First-principles data

Calculations on a vanadium atom occupying a Sn lattice site in rutile O₂Sn (net magnetization 1 μB (q = +2), 0 μB (q = +1)) with DD-r²SCAN (remark: such barriers missed their lab check, and real ones can be far lower) yield a classical capture barrier from the configuration-coordinate curves (electron capture at charge +2) of 0.89 eV. With DD-r²SCAN, we obtain for a C atom occupying an O lattice site in HfO₄Zr in Pc (2Hf+2Zr-coordinated O site (mean 2.19 Å), net spin polarization 0 μB in the +2 charge state and 1 μB in the +1 charge state, +2 state taken in its metastable configuration) (remark: one charge is never the lowest (negative U); the host also self-traps holes; such barriers missed their lab check, and real ones can be far lower) a classical capture barrier from the configuration-coordinate curves (hole capture at charge +1) of 0.62 eV and a Marcus capture barrier (hole capture at charge +1) of 0.47 eV. With HSE06, we obtain for an Al-on-N antisite defect in 2H-AlN (net magnetization 2 μB (q = +2), 3 μB (q = +1)) (remark: such barriers missed their lab check, and real ones can be far lower) a classical capture barrier from the configuration-coordinate curves (electron capture at charge +2) of 1.33 eV, a Marcus capture barrier (electron capture at charge +2) of 0.55 eV and a Marcus capture barrier (hole capture at charge +1) of 0.50 eV. With HISS, we obtain for a C atom occupying an O lattice site in monoclinic O₂Zr (O sublattice position coordinated by 3 Zr atoms, mean separation 2.09 Å, total spin magnetization 0 μB (charge state +6), 1 μB (charge state +5)) (remark: it has rearranged away from the named sites; one charge is never the lowest (negative U); an unsure charge correction; the host also self-traps holes; such barriers missed their lab check, and real ones can be far lower) a classical capture barrier from the configuration-coordinate curves (hole capture at charge +5) of 0.19 eV and a Marcus capture barrier (hole capture at charge +5) of 0.29 eV. With HSE06, we obtain for an In atom occupying a Zn lattice site paired with an O vacancy in B4 OZn (net magnetization 1 μB (q = +2), 0 μB (q = +1)) (remark: one charge is never the lowest (negative U); the pair isn't bound at some charges; such barriers missed their lab check, and real ones can be far lower) a classical capture barrier from the configuration-coordinate curves (electron capture at charge +2) of 0.39 eV, a Marcus capture barrier (electron capture at charge +2) of 0.34 eV, a classical capture barrier from the configuration-coordinate curves (hole capture at charge +1) of 0.04 eV and a Marcus capture barrier (hole capture at charge +1) of 0.04 eV. With r²SCAN, we obtain for a Li atom occupying a Ga lattice site paired with an O vacancy in monoclinic Ga₂O₃ (Ga site with 4 O neighbours at a mean 1.84 Å and O site with 3 Ga neighbours at a mean 1.91 Å, magnetic moment 2 μ_B at q = +2 and 1 μ_B at q = +1) (remark: one charge would lose its carrier to a band; the host also self-traps holes; from an extrapolated curve; such barriers missed their lab check, and real ones can be far lower) a classical capture barrier from the configuration-coordinate curves (hole capture at charge +1) of 0.24 eV and a Marcus capture barrier (hole capture at charge +1) of 0.22 eV. With HISS, we obtain for a B atom occupying a Ga lattice site paired with a Li atom occupying a Ga lattice site in wurtzite GaN in P6₃mc (total magnetic moment 1 μB for q = +1 and 0 μB for q = 0, metastable configuration at q = 0) (remark: the same atoms are lower as another defect; such barriers missed their lab check, and real ones can be far lower) a classical capture barrier from the configuration-coordinate curves (electron capture at charge +1) of 0.28 eV, a Marcus capture barrier (electron capture at charge +1) of 0.10 eV and a Marcus capture barrier (hole capture at charge 0) of 0.12 eV. With HSE06, we obtain for a W atom occupying a Hf lattice site paired with an O vacancy in monoclinic HfO₂ (O sublattice position coordinated by 3 Hf atoms, mean separation 2.08 Å, total spin magnetization 1 μB (charge state +3), 2 μB (charge state +2)) (remark: the spin is unsure; the pair isn't bound at some charges; the host also self-traps holes; such barriers missed their lab check, and real ones can be far lower) a classical capture barrier from the configuration-coordinate curves (hole capture at charge +2) of 0.86 eV and a Marcus capture barrier (hole capture at charge +2) of 0.81 eV. Calculations on Ti on Mg's site in MgO in Fm-3m (net spin 1 μB at charge +1 and 2 μB at charge 0) with DD-r²SCAN (remark: the carrier changes its orbital on the way; from an extrapolated curve; such barriers missed their lab check, and real ones can be far lower) yield a classical capture barrier from the configuration-coordinate curves (electron capture at charge +1) of 0.31 eV. With DD-r²SCAN, we obtain for a N atom occupying a S lattice site in zinc-blende SZn (net magnetization 0 μB (q = +1), 1 μB (q = 0)) (remark: it has rearranged away from the named sites; one vibration describes it poorly; the carrier moves to other atoms on the way, and a lower barrier may exist; such barriers missed their lab check, and real ones can be far lower) a classical capture barrier from the configuration-coordinate curves (electron capture at charge +1) of 0.15 eV. Calculations on a Rh atom occupying a Ga lattice site in ZB AsGa (net magnetization 2 μB (q = 0), 3 μB (q = -1)) with HSE06 (remark: the spin is unsure; the carrier changes its orbital on the way; such barriers missed their lab check, and real ones can be far lower) yield a classical capture barrier from the configuration-coordinate curves (electron capture at charge 0) of 0.47 eV, a Marcus capture barrier (electron capture at charge 0) of 0.50 eV and a Marcus capture barrier (hole capture at charge -1) of 0.44 eV. Calculations on a F atom occupying an O lattice site in cubic O₃Y₂ in Ia3̄ (total magnetic moment 1 μB for q = 0 and 0 μB for q = -1, metastable configuration at q = 0) with r²SCAN (remark: it has rearranged away from the named sites; such barriers missed their lab check, and real ones can be far lower) yield a classical capture barrier from the configuration-coordinate curves (electron capture at charge 0) of 0.00 eV and a Marcus capture barrier (electron capture at charge 0) of 0.00 eV. Calculations on a Ni atom occupying a Ti lattice site in anatase (O₂Ti) (net magnetization 0 μB (q = 0), 1 μB (q = -1)) with HISS (remark: the same atoms are lower as another defect; the host also self-traps holes; such barriers missed their lab check, and real ones can be far lower) yield a classical capture barrier from the configuration-coordinate curves (hole capture at charge -1) of 0.02 eV and a Marcus capture barrier (hole capture at charge -1) of 0.01 eV. Calculations on W on In's site next to Zn on Ga's site in InGaZnO4 in P2/m (with its cations ordered, on the In site with 6 O neighbours at a mean 2.19 Å, net spin 1 μB at charge +1 and 2 μB at charge 0, in a metastable form at charge +1) with r²SCAN (remark: one charge would lose its carrier to a band; such barriers missed their lab check, and real ones can be far lower) yield a classical capture barrier from the configuration-coordinate curves (electron capture at charge +1) of 0.37 eV and a classical capture barrier from the configuration-coordinate curves (hole capture at charge 0) of 0.52 eV. Calculations on a Ga atom occupying an Al lattice site paired with the H interstitial in corundum (Al₂O₃) (net magnetization 1 μB (q = 0), 0 μB (q = -1)) with HSE06 (remark: one charge is never the lowest (negative U); such barriers missed their lab check, and real ones can be far lower) yield a classical capture barrier from the configuration-coordinate curves (electron capture at charge 0) of 0.22 eV, a Marcus capture barrier (electron capture at charge 0) of 0.22 eV, a classical capture barrier from the configuration-coordinate curves (hole capture at charge -1) of 1.06 eV and a Marcus capture barrier (hole capture at charge -1) of 0.63 eV. With r²SCAN, we obtain for a Ni atom occupying a La lattice site in A-La₂O₃ (net magnetization 1 μB (q = -2), 0 μB (q = -3)) (remark: it has rearranged away from the named sites; the carrier changes its orbital on the way; such barriers missed their lab check, and real ones can be far lower) a classical capture barrier from the configuration-coordinate curves (electron capture at charge -2) of 0.06 eV and a Marcus capture barrier (electron capture at charge -2) of 0.03 eV.